First-principles data

1. BaTeS3 (Pna2_1): r2SCAN+rVV10 theoretical band gap 1.56 eV
2. LaPd2Al5 (Immm): DFT (r2SCAN) reflectance (450 nm) 58 %, reflectance (550 nm) 59 %, reflectance (633 nm) 56 %, reflectance (650 nm) 55 %
3. Hf2Ni2AlSb (I-42d): DFT (r2SCAN) electron density of states mass 0.94 m_e, effective density of conduction states at 300 K 2.3e+19 per cm³, distance to the next conduction band 0.00 eV, hole mass 1.3 m_e, hole density of states mass 6.2 m_e, effective density of valence states at 300 K 3.9e+20 per cm³
4. CaMgCu4 (F-43m): DFT (r2SCAN) colour CIELAB (L*) 87, colour CIELAB (a*) -2, colour CIELAB (b*) 15, colour CIELAB (C*) 15
5. Eu3WO6(BO3) (P6_3): DFT (r2SCAN) energy above hull 14 meV/atom, cohesive energy 6.25 eV/atom, density 7.68 g/cm³, formation energy with spin-orbit coupling -2.956 eV/atom
6. Cs2HgTe (Fm-3m): r2SCAN+rVV10 nearest neighbours (Cs–Hg) 3.83 Å, nearest neighbours (Cs–Te) 3.83 Å
7. BaRh12P6 (R-3m): DFT (r2SCAN) interband ε2 (3 eV) 13, interband ε2 (5 eV) 8.3
8. CsTaSiS5 (P-1): r2SCAN+rVV10 electron mass (at 4° from a) 0.21 m_e, electron mass (at 20° from b) 1.1 m_e